| compound | symmetry | theory | elastic shear modulus [GPa] | E-modulus [GPa] | expt. |
|---|---|---|---|---|---|
| KCuMnF6 | No. 131 | r²SCAN+U | 32 | 82 | - |
| SrNi(SeO4)2 | No. 148 | r²SCAN+U | 36 | 89 | - |
| ZrIBr | No. 157 | DFT (r2SCAN) | 10 | 23 | - |
| Ga2IrO6 | No. 149 | DFT (r2SCAN) | 91 | 237 | - |
| Y2MoFe3 | No. 194 | DFT (PBEsol) | 37 | 102 | - |
| Zr2W2Mn3 | P6/mmm | DFT (r2SCAN) | 89 | 220 | - |
| Mg4Ni2TcO8 | No. 59 | r²SCAN+U | 97 | 241 | - |
| MgOs2Zn5 | Amm2 | DFT (r2SCAN) | 42 | 114 | - |
| TiFeCoGe | F-43m | DFT (r2SCAN) | 108 | 270 | - |
| aluminum phosphate | No. 215 | DFT (r2SCAN) | 98 | 258 | AlPO4 (berlinite, P3121): shear modulus = 33 GPa (298 K, isotropic average, constant electric field) |
| MnTiO4 | No. 109 | r²SCAN+U | 120 | 308 | - |
| CoAlO3 | No. 161 | DFT (r2SCAN) | 166 | 411 | - |